First-principles data

According to DD-PBE0 on HSE06 geometries, a nearest-neighbor N_O–H_i pair in rutile germanium oxide (charge +1, spin 1/2, about Cs symmetry, nucleus: Ge with 5 O at 1.82 to 2.05 Å and 1 N at 1.90 Å, 1.9 Å from the atom with the most spin, mean of 2 alike) has a germanium-73 quadrupole coupling constant (QCC) of 40.6 MHz and a ∫(ρ↑ − ρ↓) dV over the atom's Voronoi cell of -0.007 electrons.